First-principles data

[optB88-vdW//rev-vdW-DF2] the reaction CH3N(CH3)CHCH2* → N(CH3)2* + CH2CH* on Al-terminated NiAl(100) (remark: not checked against measurements): energy of reaction with all species adsorbed separately = -0.46 eV
[RPBE//rev-vdW-DF2] reaction Hf(MeCp)2(NH)* → Hf(MeCp)(NH)* + (MeCp)* on Hf/N-terminated HfN(100) (remark: this method puts whole depositions too far uphill; an adsorbate's ring lies on the surface, and has nearly left its metal): energy of reaction with all species adsorbed separately = -0.46 eV
[RPBE//rev-vdW-DF2] step Al(C₂H₅)₃* → Al(C₂H₅)₂* + C₂H₅* on the (001) surface of η2-CuAl (b < c < a) with Al/Cu termination (remark: this method puts whole depositions too far uphill): energy of reaction with all species adsorbed separately = -0.47 eV
[r2SCAN+rVV10//rev-vdW-DF2] N₂H₄* dissociation to 2 NH₂* on Ru(0001) pre-covered with 11.8 F atoms/nm², simulation cell of 1.02 nm² in the surface plane (remark: not checked against measurements): energy of reaction with all species adsorbed separately = 0.03 eV
[r2SCAN+rVV10] β-Si3N4(0001) with 6.0 NH2 and 6.0 NH per nm², reaction N-AlCl2* + NH3 + NH3 → N-AlCl(NH2)* + NH3·HCl (co-reactant's ligand exchange; following N-H* + AlCl3 → N-AlCl2* + HCl; the grafted Al is bonded to one N and two NH2 of the surface), 1.50 nm² cell (remark: not checked against measurements; other bonds change too): E_rxn with the gaseous product still adsorbed, relative to the separated reactants = -0.61 eV
[RPBE//rev-vdW-DF2] the reaction cyclo[CH(SiH2)CHCHCHCH]* → (Cp)* + SiH2* on Mo/Si-terminated tetragonal MoSi2(110) (remark: not checked against measurements): energy of reaction with all species adsorbed separately = 0.06 eV
[optB88-vdW//rev-vdW-DF2] the reaction SiBrN(CH3)2* → SiN(CH3)2* + Br* on Si-terminated HfSi(210) (axes b < c < a) (remark: not checked against measurements): energy of reaction with all species adsorbed separately = -0.33 eV
[PBE0-D3(BJ) on r2SCAN+rVV10 geometries] a-InGaZnO₄, reaction In-O + NH3 → In-NH2 + H-O of one molecule with one In-O bond, for a single typical 2.19 Å bond, target In 6-fold coordinated by O, leaving O 4-fold by In at 108°, 112° and 139° to the bond (remark: the same calculation in r2SCAN+rVV10 missed its lab check on reaction energies; a learned potential made the glass; other bonds change too; the search is unsure in glasses with a metal; the attacked bond doesn't fully break): overall reaction energy from the free gas molecule and guest-free glass to the product (negative if downhill) = 1.54 eV
[r2SCAN+rVV10] amorphous AlOF, ligand transfer F* + HCOOH → HCOO* + HF, which hands HCOO to a top Al atom (originally bonded to 4 F and 2 O), lateral cell area of 1.39 nm² (remark: not checked against measurements; one site of one small amorphous model; the starting site has a lower form): overall reaction energy for the lowest-energy surface structure found, separated reactants to separated products = -0.55 eV
[rev-vdW-DF2] elementary step CH₃CH(CH₂)O* → CH₃CHCH₂* + O* at the Si/Ti-terminated (0001) surface of Ti₅Si₃ (remark: not checked against measurements; the program warned about an electronic state; an adsorbed atom has sunk below the surface): energy of reaction with all species adsorbed separately = -2.53 eV
[r2SCAN+rVV10//rev-vdW-DF2] surface reaction Al(CH₃CH(CH₂)CH₃)3(ads) + RuCl₄(ads) → Al(CH₃CH(CH₂)CH₃)3Cl(ads) + RuCl₃(ads) on Al/Ru-terminated RuAl(110) (remark: this method puts whole depositions too far uphill; the slab's lower magnetic state isn't used): energy of reaction with all species adsorbed separately = 1.38 eV
[RPBE//r2SCAN+rVV10] α-AlF₃ (01-12) surface with one additional AlF₃ unit on it, ligand transfer F* + SiI(CH3)3 → I* + SiF(CH3)3, which hands I to the added Al atom (originally bonded to 5 F), lateral cell area of 1.92 nm² (remark: not checked against measurements; the product has a lower form): reaction energy at infinite separation of both reactants and products = 0.51 eV, E_des of the gaseous product = 0.22 eV